{"compound": "bismuth gallium fluoride BiGaF6", "space_group": "R-3", "system": "lattice parameters set to BiInF6 values", "method": "r²SCAN", "remark": "without LO-TO splitting", "maximum zone-center phonon frequency (no LO-TO splitting) [cm⁻¹]": 587}